Calculated properties

| compound | symmetry | system | theory | remark | result |
|---|---|---|---|---|---|
| fluorinated (10-10) facet of wurtzite-phase ZnO carrying 11.9 F per square nanometre | - | reaction Zn* + 2 F* + Hacnac(g) → Zn vacancy + ZnF(acnac)(g) + HF(g) (acnac = 4-iminopent-2-en-2-olate) at a top Zn atom (originally bonded to 4 F and 1 O), 1.34 nm² cell | RPBE//r²SCAN+rVV10 | r2SCAN+rVV10 missed its lab check on which materials etch; the surface is metastable, as it has a lower form | total reaction energy per atom removed 1.09 eV |
| CCCCO(ads) on Mo(110) | - | - | optB88-vdW//rev-vdW-DF2 | the same calculation in rev-vdW-DF2 missed its lab check | formation energy w.r.t. CH4(g) + H2O(g) + H2(g) 4.53 eV |
| acetone adsorbed on Si(100)-(2×1), with one Cl on each dimer atom | - | coverage 0.85 per nm², reacted: its O on 1 Si, 1 of its C on 1 Si, inserted into a surface bond, and in the surface 1 Si-Si bond opened | ωB97M-V//r²SCAN+rVV10 | not checked against measurements; other products may be lower | adsorption energy of the reacted state relative to the gas-phase molecule (negative if exothermic) -0.92 eV |
| amorphous SiOCN (hydrogen content 11 at.%, cell composition Si40O40N18C10H14) | - | reaction Si-N + NH3 → Si-NH2 + H-N of one molecule with one Si-N bond, at one 1.75 Å bond picked for a low transition state and for a low product, with the attacked Si bonded to 2 O and 2 N, and the leaving N to 3 Si at angles of 125° and 126° to the bond, in the product | r²SCAN+rVV10 | the glass is a bond-switching model | separation between the Si under attack and the departing N 3.30 Å; distance between the attacked Si and the N of the molecule 1.67 Å; interatomic distance between the reacting molecule's N and the migrating H 3.15 Å; interatomic distance between the departing N and the migrating H 1.01 Å |
| RhSi | Pnma | (110) surface, outer planes as cut: Si/Si/Rh/Rh at depths of 0.0/0.4/0.8/0.9 Å, axes: 5.6 × 3.1 × 6.4 Å | r²SCAN+rVV10//rev-vdW-DF2 | not checked against measurements | surface energy (at mid-range chemical potentials) 2.23 J/m2 |
| gas-phase dissociation WCp2H⁺ → WCpH⁺ + Cp | - | - | ωB97M-V//ωB97X-D3(BJ) | not checked against measurements | dissociation energy (T = 0 K) 5.86 eV |
| Al(CH3)Cl2(a) → Al(CH3)Cl(a) + Cl(a) on NiAl(110)-Al/Ni | - | - | r²SCAN+rVV10//rev-vdW-DF2 | the same calculation in rev-vdW-DF2 missed its lab check | activation energy from the adsorbed reactant 0.34 eV; apparent activation barrier, referenced to the gas-phase reactant -1.35 eV |
| gas-phase reaction Pt(dmp)2 → Pt(dmp) + dmp | - | dmp: 3-dimethylaminopropyl | r²SCAN-D4//PBE0-D3(BJ) | not checked against measurements | bond dissociation enthalpy, ΔH_298 396.3 kJ/mol |
| CH2F2 on an a-SiO2 surface with an OH density of 4.1 nm⁻² | - | coverage 0.69 per nm², intact | r²SCAN+rVV10 | one small patch, and a learned potential made the glass; the surface is metastable, as it has a lower form | Q_Bader(adsorbate), net 0.00 e; adsorbate-induced shift of the vacuum level 0.19 eV |
| reaction Ta(N(CH3)2)5(NH2)* → Ta(N(CH3)2)4(NH2)* + N(CH3)2* on N-terminated ε-TaN(10-11) | - | - | harmonic transition-state theory on r²SCAN+rVV10//rev-vdW-DF2 | the same calculation in rev-vdW-DF2 missed its lab check on barriers | log10 of the forward rate constant in s⁻¹ at 200 °C 10.0; log10 of the forward rate constant in s⁻¹ at 300 °C 10.5; log10 of the forward rate constant in s⁻¹ at 400 °C 10.8; log10 k_b (s⁻¹ per site, unit coverages) at 300 °C -14.6 |
| aqueous Ge-H bond breaking on germanium (Ge(GeH3)2(OH)-H cluster) with HF as the etching species | - | 3 further explicit waters, etchant at 1 mol/L, direct path with no adduct | PBE0-D3(BJ)/SMD//B3LYP-D4 | this method missed its lab check | ΔG of the reactant complex vs. separated reactants (25 °C) 14.6 kJ/mol; Gibbs free energy of activation for Ge–F bond formation, Ge–H bond cleavage and H transfer at 25 °C relative to the separated reactants 117.2 kJ/mol; G_rel of the product complex (25 °C, reference: infinitely separated reactants) -1.2 kJ/mol |
| single Co adatom on the Rh(111) surface | - | - | transition-state theory on RPBE with PBEsol's prefactor | the same calculation in r2SCAN+rVV10 missed its lab check on barriers | adatom hop rate per path along the easy diffusion direction at 25 °C 6.4e+09 s⁻¹; adatom hop rate per path along the easy diffusion direction at 100 °C 2.2e+10 s⁻¹; adatom hop rate per path along the easy diffusion direction at 250 °C 9.1e+10 s⁻¹ |
| p(2×2) asymmetric-dimer reconstruction of clean Ge(100) | - | surface Ge atom (bonded to 3 Ge, and to Mo of the adsorbate; 0.5 Å below the adsorbate-free surface's top heavy atom; one of 2 alike) beside reacted Mo(CO)6 (split into C5MoO5 (on Ge) and CO (on Ge)), coverage 0.78 per nm² | r²SCAN on r²SCAN+rVV10 geometries | other products may be lower | ground-state Bader charge of Ge -0.05 e; Bader charge of Ge with the core hole (hole charge included) -0.36 e; spread of initial-state Ge 3d5/2 binding-energy shifts over like sites (maximum minus minimum) 0.14 eV |
| aqueous equilibrium [TeCl3(OH)(H2O)] + Cl⁻ + H⁺ ⇌ [TeCl4(H2O)2] | - | - | r²SCAN-D4/SMD//B3LYP-D4 with 12 explicit outer waters | not checked against measurements, and ωB97M-V/SMD's mean absolute error on binding constants is 1.8 log units | log10 equilibrium constant (25 °C) -9.5 |
| LaNi9Si2 | I41/amd | r2SCAN structure | r²SCAN+SOC + Boltzmann transport with a constant mean free path | not checked against measurements | transverse ordinary magnetoresistance Δρ/ρ_0 (three-axis mean, B × mean free path = 100 T·nm) 2.9 %; transverse ordinary magnetoresistance Δρ/ρ_0 (three-axis mean, B × mean free path = 1000 T·nm) 63 %; longitudinal orbital magnetoresistance Δρ/ρ at Bℓ = 100 T nm, averaged over three axes 1.1 %; longitudinal orbital magnetoresistance Δρ/ρ at Bℓ = 1000 T nm, averaged over three axes 17 % |
| bare a-InGaZnO4 | - | Cl atom (bonded to Ta, and to Zn of the surface) of intact adsorbed TaCl5, coverage 0.86 per nm² | r²SCAN on r²SCAN+rVV10 geometries | one small patch, and a learned potential made the glass; partly dissociated, with a bond stretched by over 18%; a bond of the surface opens | ground-state Bader charge of Cl -0.64 e; Bader charge of Cl with the core hole (hole charge included) 0.02 e; adsorbate Bader electron gain in the core-hole state (overstates charge transfer) 0.18 |
| gaseous IrO2F | - | name: fluorodioxoiridium | ωB97M-V//ωB97X-D3(BJ) | - | ΔE_relax (cation, neutral geometry → cation geometry) -0.27 eV; anion relaxation energy (E_relaxed − E_neutral geometry) -0.30 eV |
| single Mn atom on Se-deficient freestanding monolayer 1T-PtSe2, one Se atom removed from the top surface | - | - | r²SCAN+rVV10 | not checked against measurements; the top is a crossing of two electronic states; from below, a trap on the path costs more to leave; leaving the opening costs more | out-of-plane diffusion barrier across the sheet from the top side, from the landing site 1.89 eV; E_a for penetration of the sheet from below, from the landing site 0.62 eV |
| CH2CH* + O* → CH2C* + OH* step on the (110) surface of W | - | - | rev-vdW-DF2 | this method missed its lab check | activation energy relative to the separately adsorbed reactants 1.64 eV |
| adatom on Co(0001) | - | added Co atom (originally bonded to 3 Co) carrying 1 tfac (tfac = trifluoroacetylacetonate), 1.31 nm² cell | r²SCAN+rVV10 | - | Bader charge of the Co atom 0.60 e; overall QTAIM (Bader) charge of the ligands -1.51 e; outward displacement Δz of the cobalt atom 0.07 Å; shortest bond distance from the Co atom to the surface 2.30 Å; N_b(Co–surface), remaining 4 |
| rocksalt MgO | - | point defect Hf_Mg, charge +2, no free-carrier scattering | HSE06 (partly with r²SCAN force constants) + T-matrix and Boltzmann transport | the same calculation in r2SCAN missed its lab check on dopants that give free carriers; the defect's scattering is probably a little low | defect density threshold for 10% suppression of κ_ph at T = 300 K 1.6e+19 cm^-3; defect density threshold for 50% suppression of κ_ph at T = 300 K 2.2e+20 cm^-3 |
| gaseous MoEtCl3 | - | name: trichloro(ethyl)molybdenum | B2GP-PLYP-D3(BJ)//ωB97X-D3(BJ) | the singlet is spin-contaminated, so the true gap is probably about twice this | singlet energy relative to the triplet (without ZPE) 0.38 eV |
| F interstitial in amorphous In-Ga-Zn-O (In:Ga:Zn = 1:4:1) | - | mean over sites, Fermi level at the conduction band minimum, against ½F2 | HSE06 (relaxed in HSE06) | a learned potential made the glass; not checked against measurements | defect formation energy, q = -1 -3.42 eV |
| Rb2Au3 | Immm | r2SCAN structure, axes a < b < c | DFT (r2SCAN) | - | mean Fermi velocity v_F 10.1 ×10⁵ m/s |